delta-H$_{4}$NBr, (110) surface, 5.6 Å film
functional: GGA-PBEsol
surface energy: 0.19 J m-2

β-NaFeO2-type MgSiN$_{2}$, (010) surface, 9.7 Å film
functional: GGA-PBEsol
surface energy: 2.13 J m-2

orthorhombic tridymite (SiO$_{2}$) [C222$_{1}$], (110) surface, 13.2 Å film
functional: PBE+D3
remark: doubtful: it includes the strain energy of another functional's geometry
surface energy: 1.87 J m-2
experimental value: SiO2 (phase not stated): mean surface energy 0.307 J/m² (silica)

MnFe$_{5}$ [C2/m], (100) surface, 13.6 Å film
functional: GGA-PBEsol
surface energy: 3.15 J m-2

NbSiC$_{2}$ [P3m1], (11$\bar{2}$0) surface, 9.7 Å film
functional: GGA-PBEsol
remark: doubtful: it includes the strain energy of another functional's geometry
surface energy: 1.91 J m-2

PbSi$_{9}$ [R3m], (11$\bar{2}$0) surface, 4.0 Å film
functional: GGA-PBE
surface energy: 0.84 J m-2

ordered InP$_{0.4}$Sb$_{0.6}$ [Imm2], (100) surface, 6.6 Å film
functional: GGA-PBEsol
surface energy: 0.52 J m-2

MoSi2-type Au2Al [I4/mmm], (110) surface, 9.4 Å film
functional: EAM (force field)
surface energy: 0.91 J m-2